First-principles data

At the LAK on r2SCAN geometries level, an O atom (bonded to 1 Ga and 3 Zn at 1.89 to 2.20 Å) in InGaZnO4 (amorphous, low density, 5.53 g/cm³) (melt-quench model no. 3, without defects) (remark: such values missed their lab check; a learned potential made the glass) shows a quadrupole coupling C_Q of ¹⁷O of -1.66 MHz.